Calculated properties

compound & system & method & remark & result \\
\hline
elementary step CH3C(O)CHC(CH2)O* + * → CH3C(O)CHC(CH)O* + H* on CoSi2(111) with Si termination & - & harmonic transition-state theory on RPBE//rev-vdW-DF2 & the surface itself rearranges & 200 °C forward rate constant, log10(k/s⁻¹) 5.3; 300 °C forward rate constant, log10(k/s⁻¹) 6.6; 400 °C forward rate constant, log10(k/s⁻¹) 7.6; log₁₀(k_−1/s⁻¹), reverse step, per site with θ = 1 for each reacting adsorbate, T = 300 °C 6.5 \\
amorphous-phase Na2Si2O5 & reaction Na-O + H2O → Na-OH + H-O of one molecule with one Na-O bond, at one 2.2 Å bond picked as typical, with the attacked Na bonded to 6 O, and the leaving O to 1 Si and 3 Na at angles of 93°, 103° and 124° to the bond, with the molecule beside it, before it reacts & r²SCAN+rVV10 & a learned potential made the glass; other bonds change too & Na···O separation of the attacked centre and the leaving atom 2.19 angstrom; Na–O distance (attacked atom to the molecule's O) 3.86 angstrom; interatomic distance between the reacting molecule's O and the migrating H 0.98 angstrom; distance between the leaving O and the transferred H 4.84 angstrom \\
splitting of In(OH)2(H2O)-OIn(OH)2(H2O) (model cluster for In2O3) at its In–O bond by aqueous HF with two etchant molecules taking part & 3 further explicit waters, etchant at 1 mol/L, its parts already together, an alternative to the lowest path found, a path on which the metal first binds the new group & PBE0-D3(BJ)/SMD//B3LYP-D4 & this method missed its lab check; the metal has fewer neighbors than in many solids, so may react far more easily than its film; the metal may hold too few waters; ωB97M-V's barriers on metals are below measured ones; forms with a further bridge, which can be much lower, were left out & maximum Gibbs energy rise from the reactants or any minimum to a later transition state at 25 °C 35.6 kJ/mol \\
gas-phase reaction GeCl3(OMe) → GeHCl3 + HCHO & - & ωB97M(2)//PBE0-D3(BJ) & not checked against measurements & enthalpy of activation, ΔH‡, at T = 298 K for one step 300.1 kJ/mol \\
bare RuAl(110) & F atom (bonded to Al of the surface) of reacted SF4 (split into FS (on Ru), F (on Al) and 2 × F (on Al and Ru)), coverage 1.00 per nm² & r²SCAN on r²SCAN+rVV10 geometries & other products may be lower & ground-state Bader charge of F -0.83 e; Bader charge of F with the core hole (hole charge included) -0.11 e; Bader electron gain ΔN of the adsorbate in response to core ionization (overestimates the transferred charge) 0.36 \\
alpha-cristobalite SiO2 (101) surface carrying 4.9 × 10¹⁴ single silanols/cm² & band of the S-H stretch of SH bonded to Hf (one mode per cell) at the reacting site after the step O-HfCl3* + H2S → O-HfCl2(SH)* + HCl (earlier: HfCl4 binds at O-H and loses Cl as HCl), 1.6 nm² cell & r²SCAN+rVV10 & such values missed their lab check in r2SCAN+rVV10; the product may have lower forms & harmonic frequency ω 2668 cm-1; anharmonic wavenumber estimated from a Morse potential 2563 cm-1; harmonic band position after H → D exchange 1915 cm-1 \\
pristine monoclinic ZrO2(-111) & surface Zr atom (bonded to 6 O, and to O of the adsorbate; 1.2 Å below the adsorbate-free surface's top heavy atom) beside reacted H2O (split into OH (on Zr) and H (on O)), coverage 0.75 per nm² & HSE06 ΔSCF on r²SCAN+rVV10 geometries & its lab check passed, but had no case like this; other products may be lower; less sure for a transition metal in a compound & zirconium 3d5/2 core-electron binding energy shift (ΔCEBE) from the same level in the substrate -0.17 eV \\
amorphous In-Ga-Zn-O (In:Ga:Zn = 1:2:1) & O atom (bonded to 2 In, 1 Ga and 1 Zn at 1.89 to 2.32 Å), defect-free, quenched sample 4 & HSE06 on r²SCAN geometries & such values missed their lab check; a learned potential made the glass & ¹⁷O C_Q -3.98 MHz \\
gaseous Ir(NMe2)2 & name: bis(dimethylamido)iridium & B2GP-PLYP-D3(BJ)//ωB97X-D3(BJ) & not checked against measurements; a ground state's spin is unsure & adiabatic ionization energy 7.15 eV \\
polar orthorhombic (Pca21) HfO2 with Al on 6.25% of the cation sites and compensating vacancies on 1.56% of the O sites & (111) film at +1% biaxial strain, one quasi-random Hf30Al2O63 cell, uniform polarization reversal with oxygen crossing the cation planes, through Pbcm & LDA & not checked against measurements & ferroelectric switching energy barrier 161.9 meV per formula unit; ΔE(reversed − initial), same dopant site occupancy 17.4 meV per formula unit; half the switched polarization along c 72.0 μC cm⁻² \\
In-Ga-O in the amorphous phase (In:Ga at. ratio 3:1) & In atom (bonded to 5 O; 3.03 Å from the defect) at interstitial H (charge +1; as a hydroxyl; nearest metals In at 2.7 Å, In at 2.8 Å, In at 2.8 Å, In at 3.0 Å and In at 3.0 Å) & r²SCAN & not checked against measurements; a learned potential made the glass; includes a lasting rearrangement of the glass; without the cell's charged background, about 0.2 eV higher per unit of positive charge; with the core hole its sign may differ & initial-state chemical shift of the In 1s binding energy from its mean in the defect-free film 0.00 eV; initial-state contribution to the In 1s binding energy shift, referenced to the same atom with no defect present -0.09 eV \\
ScH(NH2)⁻ formation by electron attachment to gas-phase ScH2(NH2) with loss of a neutral hydrogen atom & - & PBE0-D3(BJ)//ωB97X-D3(BJ) & not checked against measurements & thermochemical onset at 0 K 2.36 eV \\